Calculations on atomic N on the Al/Rh-terminated RhAl(110) surface (the most weakly bound atom of an adsorbed layer of 5.3 N atoms/nm² (4 per cell), with the others left on the surface, most stable site) with rev-vdW-DF2 (remark: metastable, as a structure with two adatoms bonded lies lower) yield a maximum displacement d_max of any host atom in response to all N in the supercell of 0.58 angstrom and a lattice distortion energy of the host per cell, induced by all N atoms together of 1.44 eV.

With rev-vdW-DF2, we obtain for an interstitial sulfur impurity just beneath the (111) face of palladium (1.7 S/nm², most stable site at depth ≤ 2.15 Å) (remark: a host atom moved far off its site) a maximum host-atom displacement of 1.39 angstrom and an elastic strain energy stored in the host lattice of 1.77 eV.

Calculations on N* on Al-terminated Al3Ta(110) (least strongly bound atom of the N adlayer (4.3 nm⁻², 3 per cell), lowest-energy site, other adatoms remaining on the surface) with rev-vdW-DF2 yield a maximum displacement d_max of any host atom in response to all N in the supercell of 0.60 angstrom and a lattice distortion energy of the host per cell, induced by all N atoms together of 2.11 eV.

With rev-vdW-DF2, we obtain for subsurface interstitial H under the Mo(111) surface (1.9 H atoms/nm², most stable site up to 2.15 Å deep) a maximum host-atom displacement of 0.17 angstrom and an elastic strain energy stored in the host lattice of 0.19 eV.

With rev-vdW-DF2, we obtain for the transition state for diffusion of H into the Si/Ti-terminated TiSi(210) surface (axes b < c < a, 1.0 H atoms/nm², between its most stable site up to 2.15 Å deep and that 2.15 to 4.3 Å deep) a maximum host-atom displacement of 0.10 angstrom and an elastic strain energy stored in the host lattice of 0.12 eV.

With rev-vdW-DF2, we obtain for atomic C on the N-terminated ε-TaN(10-11) surface (C areal density 1.2 nm⁻², minimum-energy site) a maximum host-atom displacement of 0.22 angstrom and an elastic strain energy stored in the host lattice of 0.71 eV.